DFT results

Q: What does PBEsol on r2SCAN geometries give for the model's 26 Ti atoms bonded to five N and one O in the electrode in a stack of amorphous Al2O3 between TiN(001) electrodes with 5.2 more O per nm² (remark: atoms' shifts narrowly missed their lab check; one small model of the interface; the stack has a lower, rebuilt form)?
A: The mean initial-state Ti 2p binding-energy shift (relative to the mean line inside the electrode) is 0.46 eV, the lowest initial-state Ti 2p binding-energy shift (relative to the mean line inside the electrode) is -0.01 eV and the highest initial-state Ti 2p binding-energy shift (relative to the mean line inside the electrode) is 0.87 eV.